Simulation summary

| crystal | space group | case | method | remark | result |
|---|---|---|---|---|---|
| Mo2Ru3Si3Ge2 | P2/m, no. 10 | neutral Ge antisite on the Si site (next to 2 Ge, 4 Mo, 4 Ru and 4 Si), 30-atom cell | r2SCAN meta-GGA | - | mean outward relaxation of the nearest neighbours around the defect 0.025 angstrom; largest host-atom relaxation distance 0.057 angstrom |
| CsKIn2I4 | P2/m, no. 10 | neutral In vacancy (site 2 of 2), 32-atom cell | r2SCAN meta-GGA | - | mean outward relaxation of the nearest neighbours around the defect 0.016 angstrom; largest host-atom relaxation distance 0.244 angstrom |
| Sc2Zr2Ag | I4/mmm, no. 139 | neutral Ag vacancy, 25-atom cell | r2SCAN meta-GGA | - | mean outward relaxation of the nearest neighbours around the defect -0.006 angstrom; largest host-atom relaxation distance 0.069 angstrom |
| Pb2CdSnSe4 | P2/m | neutral Se-on-Cd antisite, 32-atom cell | r2SCAN meta-GGA | - | mean outward relaxation of the nearest neighbours around the defect 0.141 angstrom; largest host-atom relaxation distance 0.407 angstrom |
| RaSrBr4 | R-3m, no. 166 | neutral Br vacancy (4-fold site), 24-atom cell | r2SCAN meta-GGA | - | mean outward relaxation of the nearest neighbours around the defect -0.045 angstrom; largest host-atom relaxation distance 0.106 angstrom |
| Nb7Mo | P4/mmm, no. 123 | neutral Nb vacancy (site 4 of 4), 32-atom cell | r2SCAN meta-GGA | doubtful: the result may have an error that comes from the set-up or the analysis | mean outward relaxation of the nearest neighbours around the defect -0.018 angstrom |
| quadruple perovskite AgCu3V4O12 | - | neutral vanadium antisite on the Cu site, 40-atom cell | r2SCAN meta-GGA | - | mean outward relaxation of the nearest neighbours around the defect -0.085 angstrom; largest host-atom relaxation distance 0.191 angstrom |
| MoTiTe4 | P-6m2, no. 187 | neutral Mo vacancy, 24-atom cell | r2SCAN+rVV10 | - | mean outward relaxation of the nearest neighbours around the defect -0.021 angstrom; largest host-atom relaxation distance 0.049 angstrom |
| Mn3Al4 | I4/mmm, no. 139 | neutral Mn vacancy (8-fold site), 35-atom cell | GGA-PBEsol | - | mean outward relaxation of the nearest neighbours around the defect -0.134 angstrom; largest host-atom relaxation distance 0.153 angstrom |
| Cs2NaInH6 | Fm-3m, no. 225 | neutral In vacancy, 40-atom cell | GGA-PBEsol | - | mean outward relaxation of the nearest neighbours around the defect -0.176 angstrom; largest host-atom relaxation distance 2.221 angstrom |
| Sc2Zn3O6 | R3m, no. 160 | neutral Zn vacancy (site 3 of 3), 44-atom cell | r2SCAN meta-GGA | - | mean outward relaxation of the nearest neighbours around the defect 0.203 angstrom; largest host-atom relaxation distance 0.221 angstrom |
| In2Ga3P5 | I-4m2, no. 119 | neutral In vacancy, 30-atom cell | r2SCAN meta-GGA | - | mean outward relaxation of the nearest neighbours around the defect -0.241 angstrom; largest host-atom relaxation distance 0.324 angstrom |